Computed values

Compound; Space group; System; Method; Result
Cd2Zn2Se2TeS; P3; -; PET-MAD-S 1.6+D3(BJ) (machine-learned potential); cell volume per atom 25.7 Å³ per atom
3R-MoS2; -; +3.6% [11-20] uniaxial strain, lateral dimensions fixed; PBE+D3(BJ); "energy relative to the unstrained structure 14.31 meV/atom; σ (uniaxial, tension positive) 7.339 GPa"